Simulation summary

PBE+D4 predicts that CuZnO2 in P3m1, No. 156 (at 12 GPa) (remark: doubtful: it includes the strain energy of another functional's geometry) has a H − H(Cm) of -11.10 meV per atom.